Computed values

Formula & Space group & Case & Theory & Result & expt. \\
\hline
ordered PbS$_{0.75}$Te$_{0.25}$ & Cm, monoclinic & - & PBE0@PBE & computed direct band gap 2.069 eV & - \\
CsCl-type SiRu & - & - & revTPSS & cell volume per atom 12.4 Å^3/atom & - \\
MgHgZnTe$_{3}$ & P3m1, trigonal & - & PET-OMAD-S (machine-learned potential) & shear modulus (VRH average) 13.20 GPa; isotropic Young's modulus in the Voigt–Reuss–Hill (VRH) scheme 35.68 GPa; elastic modulus C$_{11}$ 59.69 GPa; elastic modulus C$_{12}$ 30.34 GPa; elastic modulus C$_{13}$ 27.14 GPa; elastic modulus C$_{33}$ 72.67 GPa & - \\
ordered ZrSi$_{0.5}$Ge$_{0.5}$ & Pmn2$_{1}$, orthorhombic & -3% biaxial strain parallel to (001) & GGA-PBEsol & longest Zr–X distance (X = first-shell neighbor) 2.953 angstrom; ε$_{zz}$ (z normal to the (001) plane) 1.681 % & - \\
SeBr & Aea2 & at 6 GPa & rev-vdW-DF2 & electron band mass 0.40 mₑ & - \\
indium bismuthide & C2/m, monoclinic & using the InSb cell parameters & TPSS & D(E) averaged from about 0.2 eV below to about 0.2 eV above E$_{F}$ 0.513 states/eV per atom; average Fermi velocity 11.54 10⁵ m/s & - \\
Co & Im-3m & - & GGA-PBE & total magnetic moment per atom 1.74 μB/atom & saturation moment per atom 1.41 μB (bcc) \\
niobium pentafluoride & I4/m, tetragonal & - & PBE+D3(BJ) & elastic modulus C$_{33}$ 228.5 GPa; elastic modulus C$_{44}$ 11.47 GPa; Poisson's ratio (Voigt–Reuss–Hill average) 0.204 & - \\